Q: What does GFN1-xTB (tight binding) give for In substituting for Ge (site 6 of 13) in SnGe13Si2 [P3m1] (2.56% In)?
A: The calculated E_LUMO − E_HOMO is 0.000 eV.

Task: estimate the PBEsol result for a neutral Hf_Ti center (site 2 of 2) in HfTi2TaSi8 [Pm, monoclinic] (24-atom host supercell, chemical potentials taken from the elemental phases).
Answer: energy of formation 0.14 eV

Task: estimate the MACE-MPA-0 (machine-learned potential) result for Mg5HgSSe5 [Cm, monoclinic].
Answer: compression modulus 45 GPa

Task: estimate the r²SCAN result for a (11-20)-oriented WC-type molybdenum mononitride surface [P-6m2, hexagonal] (film 7.2 angstroms in thickness) (remark: doubtful: it includes the strain energy of another functional's geometry).
Answer: E_surf 2.10 J m-2